We ran HSE03 on the (100) facet of MoW2 in I4/mmm, tetragonal (thickness t = 11.0 Å) and found that its N(E) within ~0.2 eV of E_F is 0.778 states/eV per atom.

When InGaSe2 in Pmma is calculated with r2SCAN+D3(BJ), the ΔE_f is -0.6 eV/atom.

We ran HSE06 on the (0001) facet of CrPt3 in P63/mmc, hexagonal (thickness t = 11.2 Å) (remark: doubtful: the cells may be in different spin or electronic states, so their differences needn't come from the stated change) and found that its N(E) within ~0.2 eV of E_F is 0.590 states/eV per atom, its spin polarisation of the electronic states near the Fermi level is 9.13 % and its max. atomic spin moment m_s is 3.706 Bohr magnetons.

When molybdenum incorporated on the zirconium sublattice in AlV3Zr2 in R-3m, rhombohedral (with 12.5% molybdenum) is calculated with r2SCAN+SOC, the N(E) within ~0.4 eV of E_F is 1.346 states/eV per atom.